Simulation summary

- TS1 structure for attack of HF on Hf(OH)₃-OHf(OH)₃ (a molecular model of HfO₂) leading to Hf–O cleavage in water, no further explicit waters, etchant at 1 mol/L, a path on which the metal first binds the new group; at this point: Hf-F forms and H transfer: ωB97M-V/SMD//B3LYP-D4 Wiberg bond order between the central Hf and the leaving O 0.86, charge of the central Hf in Knizia's intrinsic atomic orbital scheme 1.84 e, IAO atomic charge on the departing O atom -0.85 e, WBI of the forming Hf–F bond 0.05
- second intermediate in the cleavage of the Hf–O bond of the HfO₂ cluster model Hf(OH)F₂-OHf(OH)₃ by HF₂⁻ in aqueous solution, 3 further explicit waters, etchant at 1 mol/L, a path on which the metal first binds the new group; at this point: with the bond whole and a new group other than water on the metal: ωB97M-V/SMD//B3LYP-D4 Wiberg bond order between the central Hf and the leaving O 0.45, charge of the central Hf in Knizia's intrinsic atomic orbital scheme 1.84 e, IAO atomic charge on the departing O atom -0.83 e
- second intermediate in the aqueous cleavage of the Hf-O bond of Hf(OH)3-OTi(OH)3 (a cluster model of doped or mixed HfO2) by HCl, 3 further explicit waters, etchant at 1 mol/L, its parts already together, a path on which the metal first binds the new group; at this point: with the bond whole and a new group other than water on the metal: ωB97M-V/SMD//B3LYP-D4 Wiberg bond order between the central Hf and the leaving O 0.25, IAO atomic charge on the departing O atom -0.69 e, Hf-Cl Wiberg bond order (new bond) 0.62